Computed values

B1 Nb1 Ni1 (Cmcm, No. 63) | the RPA on formation and cohesion (on PBE's orbitals) | ΔEf^RPA -0.59 eV/atom | RPA cohesive energy 6.02 eV/atom